{"formula": "ordered Sr₀.₅Ca₀.₅NiO₂", "sg": "I4/mmm, No. 139", "case": "non-spin-polarized", "xc": "DFT (r2SCAN)", "density [g/cm³]": 5.34, "cohesive energy [eV/atom]": 5.09, "states at Fermi level [per eV per atom]": 0.573}
{"formula": "Na₂TeI₆", "sg": "P3̄1m, No. 162", "xc": "r²SCAN+rVV10", "density [g/cm³]": 4.48, "energy above competing phases [meV/atom]": 83, "cohesive energy [eV/atom]": 2.15}
{"formula": "Ba₃ZrO₅", "sg": "P4̄n2, No. 118", "xc": "DFT (r2SCAN)", "density [g/cm³]": 5.94, "energy above competing phases [meV/atom]": 10, "cohesive energy [eV/atom]": 6.12}
{"formula": "anti-Ruddlesden-Popper Ba₄Sb₂O", "sg": "I4/mmm, No. 139", "xc": "DFT (r2SCAN)", "density [g/cm³]": 5.26, "energy above competing phases [meV/atom]": -56, "cohesive energy [eV/atom]": 4.08}
{"formula": "Cu₂ZnGa", "sg": "Pmn2₁, No. 31", "case": "non-spin-polarized", "xc": "DFT (r2SCAN)", "density [g/cm³]": 8.51, "cohesive energy [eV/atom]": 3.12, "states at Fermi level [per eV per atom]": 0.228}
{"formula": "CaPtOF2", "sg": "Pmm2", "xc": "DFT (r2SCAN)", "density [g/cm³]": 7.19, "energy above competing phases [meV/atom]": 90, "cohesive energy [eV/atom]": 5.13, "states at Fermi level [per eV per atom]": 0.09}
{"formula": "CsK₄BaMg₈Ga₈(NO)F₄₈·2H₂O", "sg": "P1, No. 1", "xc": "DFT (r2SCAN)", "density [g/cm³]": 3.33, "energy above competing phases [meV/atom]": 19, "cohesive energy [eV/atom]": 4.43}
{"formula": "Cu3ZnO4", "sg": "P42/mmc", "xc": "DFT (r2SCAN)", "density [g/cm³]": 6.02, "energy above competing phases [meV/atom]": 38, "cohesive energy [eV/atom]": 4.01}
{"formula": "SrMg₃In", "sg": "Pnma, No. 62", "xc": "DFT (r2SCAN)", "density [g/cm³]": 3.19, "energy above competing phases [meV/atom]": 67, "cohesive energy [eV/atom]": 2.06, "states at Fermi level [per eV per atom]": 0.58}
{"formula": "Ca₂Bi₂(PO₄)₃Cl", "sg": "P1, No. 1", "xc": "r²SCAN+rVV10", "density [g/cm³]": 4.84, "energy above competing phases [meV/atom]": 46, "cohesive energy [eV/atom]": 5.30}
{"formula": "Cu₂AgIn₃", "sg": "P6/mmm, No. 191", "xc": "DFT (r2SCAN)", "density [g/cm³]": 8.03, "energy above competing phases [meV/atom]": 48, "cohesive energy [eV/atom]": 2.99, "states at Fermi level [per eV per atom]": 0.36}
{"formula": "FeGa₂S₅", "sg": "Pmn2₁, No. 31", "xc": "r²SCAN+rVV10", "density [g/cm³]": 4.06, "energy above competing phases [meV/atom]": 78, "cohesive energy [eV/atom]": 3.94}
{"formula": "BaZnPtTe₃", "sg": "Cmc2₁, No. 36", "xc": "DFT (r2SCAN)", "density [g/cm³]": 7.16, "energy above competing phases [meV/atom]": 85, "cohesive energy [eV/atom]": 3.63}
{"formula": "TaSi", "sg": "Cmcm, No. 63", "xc": "DFT (r2SCAN)", "density [g/cm³]": 11.48, "energy above competing phases [meV/atom]": 139, "cohesive energy [eV/atom]": 6.75, "states at Fermi level [per eV per atom]": 0.47}
{"formula": "Fe3Ir8Ge", "sg": "P-62m", "xc": "DFT (r2SCAN)", "density [g/cm³]": 17.82, "energy above competing phases [meV/atom]": 174, "cohesive energy [eV/atom]": 6.23, "states at Fermi level [per eV per atom]": 0.94}
{"formula": "Cu₂Ni₇O₁₂", "sg": "C2/m, No. 12", "xc": "r²SCAN+U", "density [g/cm³]": 5.76, "energy above competing phases [meV/atom]": 41}